First-principles data

PBEsol run on cubic Sc2O3 (Ia-3), Mn migration by the interstitial mechanism, path: the lowest for long-range travel, charge +3 (remark: not checked against measurements) finished: migration barrier = 0.86 eV
optB86b-vdW on r2SCAN geometries run on ScAl (Pm-3m, no. 221), vacancy-mediated migration of iron, on the Al sublattice, in a pair with one Al vacancy (remark: not checked against measurements; the whole cell distorts, so it may depend on the cell's size; an upper bound; activation energies built on it missed their lab check) finished: migration barrier (in all three dimensions) = 2.63 eV, top of the highest hop in which the guest moves (above the lowest guest-vacancy pair) = 2.18 eV
optB86b-vdW on r2SCAN geometries run on Ta2N (P-31m), V migration by the interstitial mechanism (remark: not checked against measurements) finished: migration barrier (within the (001) plane) = 0.61 eV, migration barrier (in all three dimensions) = 0.79 eV, solution energy at the highest saddle (against bulk V) = 7.01 eV
PBEsol on r2SCAN geometries run on Ni3Si (Pm-3m, no. 221), vacancy-mediated migration of tantalum, on the Ni sublattice, in a pair with one Ni vacancy (remark: not checked against measurements; an upper bound; activation energies built on it missed their lab check) finished: migration barrier (in all three dimensions) = 1.06 eV, top of the highest hop in which the guest moves (above the lowest guest-vacancy pair) = 0.43 eV
r²SCAN run on diffusion of the pair of substitutional Si and a vacancy on Rh sites along the Σ5 (310)[001] symmetric tilt grain boundary in CsCl-type RhAl (remark: not checked against measurements) finished: migration barrier (along [001]) = 1.67 eV
RPBE on r2SCAN geometries run on NiSi2 (Fm-3m, no. 225), vacancy-mediated migration of copper, on the Si sublattice, in a pair with one Si vacancy (remark: not checked against measurements; activation energies built on it missed their lab check) finished: migration barrier (in all three dimensions) = 1.27 eV, top of the highest hop in which the guest moves (above the lowest guest-vacancy pair) = 1.27 eV
optB86b-vdW on r2SCAN geometries run on CoSi2 (Fm-3m, no. 225), antimony interstitial migration (remark: not checked against measurements; a lower, disordered structure isn't counted) finished: migration barrier (in all three dimensions) = 2.11 eV, solution energy at the highest saddle (against bulk Sb) = 5.83 eV
PBEsol on r2SCAN geometries run on PtAl2 (Fm-3m, no. 225), vacancy-mediated migration of cobalt, on the Al sublattice, in a pair with one Al vacancy (remark: not checked against measurements; activation energies built on it missed their lab check) finished: migration barrier (along [1-10]) = 1.39 eV, upper bound on the migration barrier (in all three dimensions) = 1.41 eV, top of the highest hop in which the guest moves (above the lowest guest-vacancy pair) = 1.39 eV
optB86b-vdW on r2SCAN geometries run on TaSi2 (P6222, no. 180), vacancy-mediated migration of gallium, on the Si sublattice, in a pair with one Si vacancy (remark: not checked against measurements; activation energies built on it missed their lab check) finished: migration barrier (within the (001) plane) = 0.73 eV, upper bound on the migration barrier (in all three dimensions) = 0.83 eV, top of the highest hop in which the guest moves (above the lowest guest-vacancy pair) = 0.49 eV
RPBE on r2SCAN geometries run on TiB2 (P6/mmm, no. 191), vacancy-mediated migration of tin, on the Ti sublattice, in a pair with one Ti vacancy (remark: not checked against measurements; an upper bound; activation energies built on it missed their lab check) finished: migration barrier (within the (001) plane) = 5.48 eV, upper bound on the migration barrier (in all three dimensions) = 8.51 eV, top of the highest hop in which the guest moves (above the lowest guest-vacancy pair) = 1.13 eV
PBEsol on r2SCAN geometries run on Ni2Si (Pnma), Al migration by the vacancy mechanism, on Ni's site, paired with a vacancy of Ni, axes b < a < c (remark: not checked against measurements; activation energies built on it missed their lab check) finished: migration barrier (along [100]) = 1.38 eV, upper bound on the migration barrier (in all three dimensions) = 1.68 eV, top of the highest hop in which the guest moves (above the lowest guest-vacancy pair) = 1.12 eV
PBEsol run on hexagonal La2O3 (P-3m1), Pt migration by the interstitial mechanism, path: the lowest for long-range travel within one plane, charge +2 (remark: not checked against measurements) finished: migration barrier = 1.91 eV